{"compound": "Cu", "space_group": "Fm-3m", "system": "(100) cleavage through a layer of substitutional Ag on Cu sites, Ag coverage 3.92 atoms nm⁻² or 1 per 4 primitive 1×1 cells, no net cell charge, cleavage through a 1.79 Å interlayer gap", "method": "RPBE on rescaled r²SCAN geometries", "remark": "the same calculation in r2SCAN missed its lab check", "change in the relaxed work of separation per Ag atom (its segregation energy from the crystal to the new surface, negative if it embrittles) [eV]": -0.57, "relative change in the relaxed work of separation (from the pure crystal's) [%]": -13.6}